Ru2Al3 in #139, hafnium diffusing by the vacancy mechanism, on Al's site, paired with a vacancy of Al / optB86b-vdW on r2SCAN geometries (remark: not checked against measurements; a lower, disordered structure isn't counted) / solute–vacancy binding energy (positive = attractive): 0.01 eV